Calculated properties

We ran ωB97M-V//r2SCAN+rVV10 on the reaction Sc* + F* + Hacac(g) → Sc(acac)* + HF(g) at a top Sc atom (originally bonded to 6 F) on ScF3(100) (6-fold coordinated site) (1.62 nm² cell) (remark: not checked against measurements) and found that its ΔE of ligand uptake is -0.99 eV.
When the reaction Y* + F* + SiCl4(g) → YCl* + SiFCl3(g) at a top Y atom (originally bonded to 3 O and 3 F) on surface-fluorinated bixbyite Y2O3(111) (F coverage: 3.1 atoms/nm²) (1.94 nm² cell) is calculated with RPBE//r2SCAN+rVV10 (remark: not checked against measurements), the ΔE of ligand uptake is -0.28 eV.
When the reaction Zr(CH3COO)* + CH3COOH(g) → Zr(CH3COO)2* + H* (on O) at a top Zr atom (originally bonded to 6 O) on bare monoclinic ZrO2(-111) (1.33 nm² cell) is calculated with HSE06-D3(BJ)//r2SCAN+rVV10 (remark: not checked against measurements; a state may be metastable), the ΔE of ligand uptake is -1.94 eV.
We ran HSE06-D3(BJ)//r2SCAN+rVV10 on the reaction La* + F* + H2O(g) → La(OH)* + HF(g) at a top La atom (originally bonded to 9 F) on LaF3(0001) (1.33 nm² cell) (remark: not checked against measurements) and found that its ΔE of ligand uptake is 0.58 eV.